Calculated properties

## Y2Ni2Al3Ga (Cm)
MACE-MPA-0 (machine-learned potential) results
S-wave velocity of the polycrystalline material: 3.112 km/s
Debye temperature from elastic constants: 394.3 K

## TlInF3(100) (I4/mmm), 4.3 Å thick film
r2SCAN results
theoretical E_gap: 3.9 eV

## Ca2ZnSn (P4/mmm), neutral antisite tin on the zinc sublattice, supercell size: 32 atoms, reference: pure elements
vdW-DF2 results
remark: doubtful: it includes the strain energy of another functional's geometry
defect formation energy: 0.2 eV

## H2V2O5(100) (C2/m), 6.0 Å thick film
HSE06 results
remark: doubtful: it includes the strain energy of another functional's geometry
surface formation energy: 0.3 J m-2